DFT results

Li8Al3Si5 in P-43m, No. 215; PBE; magnetic moment: 0.0 μB/atom
Cs2Zn3Se4 in Ibam, No. 72; PBE; magnetic moment: 0.0 μB/atom
KTl2O2F3 in R-3m, No. 166; r2SCAN+rVV10; magnetic moment: 0.0 μB/atom
PbNb(BF4)F6 in P1, No. 1; r2SCAN+rVV10; magnetic moment: 0.0 μB/atom